{"compound": "lithium niobate-type MgTiO3", "system": "(10-10)-plane biaxial strain: +2%, cell clamped out of plane", "method": "PBEsol", "strain energy [meV atom⁻¹]": 9.268, "⟨σ∥⟩ (tension positive) [GPa]": 6.929}
{"compound": "hexagonal CdS", "system": "ε_[0001] = +2%, uniaxial", "method": "PBEsol", "strain energy [meV atom⁻¹]": 1.966, "stress along the uniaxial loading direction (positive for tension) [GPa]": 1.371}
{"compound": "Cs2MgI2Cl2", "space_group": "No. 139", "system": "ε_[100] = -1.5%, uniaxial", "method": "PBEsol", "strain energy [meV atom⁻¹]": 0.616, "stress along the uniaxial loading direction (positive for tension) [GPa]": -0.351}
{"compound": "monoclinic fergusonite LuNbO4", "system": "ε = +2.4% along [100], all other strain components zero", "method": "r²SCAN", "strain energy [meV atom⁻¹]": 4.879, "stress along the uniaxial loading direction (positive for tension) [GPa]": 5.269}
{"compound": "ordered Mg0.5Hg0.5Te", "space_group": "No. 115", "system": "(001) biaxial strain, ε = -0.5%", "method": "BLYP", "strain energy [meV atom⁻¹]": 0.223, "⟨σ∥⟩ (tension positive) [GPa]": -0.206}
{"compound": "cubic Zr3N4", "system": "(110) biaxial strain, ε = -0.5%", "method": "AM05", "strain energy [meV atom⁻¹]": 0.915, "⟨σ∥⟩ (tension positive) [GPa]": -2.483}
{"compound": "Fe2CoPtNi2", "space_group": "No. 99", "system": "(110) biaxial strain, ε = -0.8%", "method": "PET-OMat-S (machine-learned potential)", "strain energy [meV atom⁻¹]": 0.893, "⟨σ∥⟩ (tension positive) [GPa]": -1.536}
{"compound": "CsKAg2O4", "space_group": "No. 5", "system": "(001) biaxial strain, ε = -3%", "method": "r2SCAN+D3(BJ)", "strain energy [meV atom⁻¹]": 6.655, "⟨σ∥⟩ (tension positive) [GPa]": -1.743}
{"compound": "Cs3TlF4", "space_group": "No. 160", "system": "(0001)-plane biaxial strain: +2%, cell clamped out of plane", "method": "TM", "strain energy [meV atom⁻¹]": 2.052, "⟨σ∥⟩ (tension positive) [GPa]": 1.019}
{"compound": "laitakarite (Bi4Se3)", "system": "ε = -4.5% along [1-100], all other strain components zero", "method": "r2SCAN+D3(BJ)", "strain energy [meV atom⁻¹]": 16.19, "stress along the uniaxial loading direction (positive for tension) [GPa]": -3.891}
{"compound": "B2Al4AsSb5", "space_group": "No. 156", "system": "[0001], [1-100] shear strain component = +4.5%", "method": "PET-OMAD-S (machine-learned potential)", "strain energy [meV atom⁻¹]": 3.987, "shear stress component [GPa]": 1.199}
{"compound": "Ga3AlPAs3", "space_group": "No. 38", "system": "(001)-plane biaxial strain: +1.5%, cell clamped out of plane", "method": "r²SCAN", "strain energy [meV atom⁻¹]": 5.291, "⟨σ∥⟩ (tension positive) [GPa]": 2.469}